Formula & Space group & System & Method & Remark & Result \\
\hline
amorphous In-Zn oxide (In:Zn = 1:1) & - & Zn atom (bonded to 3 O; to 4 O without the defect; 1.42 Å from the defect) at an O vacancy (charge 0; the missing O was bonded to 1 In and 2 Zn; nearest metals Zn at 1.4 Å, Zn at 1.7 Å, In at 1.9 Å, Zn at 3.4 Å and Zn at 3.5 Å) & r²SCAN & not checked against measurements; a learned potential made the glass; with the core hole its sign may differ & initial-state contribution to the Zn 1s binding energy shift from the average over Zn atoms in the defect-free film 1.39 eV; initial-state chemical shift of the Zn 1s XPS binding energy from the same atom's defect-free value 1.29 eV \\
trigonal Al$_{3}$Ni$_{2}$ & P-3m1 & Sb solute, rich limits set by the pure elements or spontaneous vacancies, ignoring other compounds & r²SCAN & this method missed its lab check; may not be converged with the cell's size; this route is in doubt & Q (V_Ni mechanism, equilibrium, Ni-rich, from the most stable site) 7.15 eV; equilibrium activation energy Q for diffusion via Ni vacancies in the Al-rich limit, measured from its lowest-energy site 2.90 eV \\
freestanding Hf$_{0.5}$Zr$_{0.5}$O$_{2}$ membrane with (011) faces and 8 cation layers, derived from the polar oIII polymorph (Pca2_1) & - & polar axis c, Hf and Zr in alternate planes, with 4 H2O taken up on each face and 1 × (H⁺ taken off on the positive face and H⁺ added on the negative face) per 37 Å² cell & r2SCAN on r2SCAN+rVV10 geometries & not checked against measurements; the bare film is only metastable & cumulative H$_{2}$O adsorption energy per cell on the initially bare film (negative if energetically favoured) -10.436 eV \\
a-InZnO (In:Zn = 1:5) & - & O atom (bonded to 1 In and 3 Zn; to 2 In and 3 Zn without the defect; 3.95 Å from the defect) at interstitial H (charge +1; as a hydroxyl; nearest metals Zn at 2.4 Å, Zn at 2.5 Å, Zn at 2.5 Å, Zn at 2.6 Å and Zn at 2.6 Å) & r²SCAN & not checked against measurements; a learned potential made the glass; includes a lasting rearrangement of the glass; without the cell's charged background, about 0.2 eV higher per unit of positive charge; with the core hole its sign may differ & initial-state contribution to the O 1s binding energy shift from the average over O atoms in the defect-free film -0.28 eV; initial-state chemical shift of the O 1s XPS binding energy from the same atom's defect-free value -0.14 eV \\
the reaction Si2Cl6* → 2 SiCl3* on Si-terminated NbSi2(10-12) precovered with 3.9 Si per nm² & - & 1.53 nm² cell & rev-vdW-DF2 & this method missed its lab check on clean surfaces' barriers; the surface itself rearranges; the search may have missed a lower arrangement of the layer; DFT didn't follow the whole path & transition-state energy relative to the separately adsorbed products 1.98 eV \\
subsurface interstitial S under the Si/Ti-terminated TiSi(210) surface & - & axes b < c < a, 1.0 S atoms/nm², most stable site up to 2.15 Å deep & r2SCAN+rVV10 on rescaled rev-vdW-DF2 geometries & the same calculation in rev-vdW-DF2 missed its lab check on pure metals; metastable, as a structure with a displaced host atom lies over 1 eV lower & ΔE$_{abs}$ of S vs. gas-phase H$_{2}$S − H$_{2}$ (negative = exothermic) 1.93 eV; relative energy (on-surface sulfur taken as zero) 3.96 eV \\
HfO$_{2}$ in the amorphous state & - & one triplet O2 molecule, at one cell's lowest site, centred 2.2 Å from the nearest atom of the undisturbed glass, closest contact O to O 2.45 Å, at rest & r2SCAN+rVV10 & a learned potential made the glass; the search can miss sites where the gas takes an electron or reacts & overall charge on the molecule by Bader partitioning -0.18 e; proportion of the isolated molecule's spin that remains localised on it 0.90; intramolecular bond distance 1.230 Å; max. glass-atom displacement 0.29 Å; strain energy of the glass network 0.33 eV \\
a-InGaZnO$_{4}$ obtained at a quenching rate of 3 K ps⁻¹ & - & O atom (neighbours Ga at 1.87 Å (which has 4 O), In at 2.15 Å (6 O), In at 2.16 Å (4 O); 2.44 Å from the defect) at interstitial H (charge -1; as H on metal; nearest metals Ga at 1.8 Å, In at 1.9 Å, Ga at 2.6 Å, In at 2.8 Å and Zn at 3.5 Å) & HSE06 on r2SCAN geometries & such values missed their lab check; a learned potential made the glass; usually not the lowest form at this charge; includes a lasting rearrangement of the glass & ¹⁷O NMR quadrupolar coupling parameter C_Q 3.95 MHz; asymmetry parameter η of the electric field gradient tensor 0.68 \\
gaseous RuH(CO)2 & - & name: dicarbonylhydridoruthenium & binary-encounter-Bethe (BEB) theory on G0W0 levels//ωB97X-D3(BJ) & not checked against measurements & total electron-impact ionization cross section at 10 eV 0.575 Å²; total electron-impact ionization cross section at 12 eV 1.48 Å²; total electron-impact ionization cross section at 15 eV 2.90 Å²; total electron-impact ionization cross section at 20 eV 5.52 Å²; total electron-impact ionization cross section at 30 eV 9.36 Å²; total electron-impact ionization cross section at 50 eV 12.5 Å² \\
RhF$_{3}$ on Al/Rh-terminated RhAl(110) with 3.0 preadsorbed Cl atoms/nm² & - & 1.01 nm² cell & RPBE//rev-vdW-DF2 & the same calculation in rev-vdW-DF2 missed its lab check on clean surfaces & chemisorption or physisorption energy (negative if bound) -4.39 eV \\
bare Mo(110) surface & - & band of the antisymmetric deformation of CH3 bonded to Mo and Si (mixed with the umbrella of CH3 bonded to N; the higher in wavenumber of 2 such; 2 modes per cell) at the reacting site after the step SiMe3(NMe2) → SiMe3* + NMe2*, 1.1 nm² cell & r2SCAN+rVV10 & such values missed their lab check in r2SCAN+rVV10; the product may have lower forms & harmonic frequency ω of the band's lowest-frequency mode 1451 1/cm; highest harmonic frequency in the band 1457 1/cm \\
reaction Co(acac)2(g) + 5/3 (CH3)2NNH2(g) → Co(s) + 5/3 CH3NCH2(g) + 5/3 HCN(g) + 4 CO(g) + 13/3 CH4(g) & - & acac: acetylacetonate & r2SCAN+rVV10//rev-vdW-DF2 & this method missed its lab check, putting depositions too far uphill & ΔE$_{el}$ for the reaction 5.45 eV; ΔG$_{rxn}$ (200 °C, each gas at 1 bar) -2.07 eV; ΔG$_{rxn}$ (300 °C, each gas at 1 bar) -3.46 eV; ΔG$_{rxn}$ (400 °C, each gas at 1 bar) -4.83 eV \\